DFT results

With r²SCAN, we obtain for the (110) surface of tetragonal SrSc₄Ni₅ (space group P4/mmm) (film thickness 9.0 Å) an E_surf of 1.14 J m⁻².
Calculations on the (0001) surface of hexagonal MoPt₃Pd₃ (space group P6₃/m) (film thickness 11.2 Å) with EAM (force field) yield an E_surf of 1.85 J m⁻².
Calculations on the (010) surface of PtPd5GeSi2 (space group Amm2) (11.2 Å film) with LDA (remark: doubtful: it includes the strain energy of another functional's geometry) yield an E_surf of 1.94 J m⁻².
With PET-OMat-S (machine-learned potential), we obtain for the (100) surface of tetragonal CaAu₂In₂ (space group I4/mmm) (film thickness 6.5 Å) an E_surf of 0.55 J m⁻².